[DFT (PBEsol)] orthorhombic Au2KO4Rb in Amm2, #38: ρ_calc = 5.902 g/cm^3, average nearest-neighbour interatomic distance = 2.183 Å, a-axis lattice constant = 6.019 Å, unit-cell edge length b = 4.543 Å, c lattice constant = 11.99 Å, avg. NN distance at the K site (6 neighbors) = 2.853 Å